| compound | symmetry | method | density of states within about 0.2 eV of the Fermi level [states/eV per atom] |
|---|---|---|---|
| NbWMoC3 | Amm2 | DFT-PBE | 0.493 |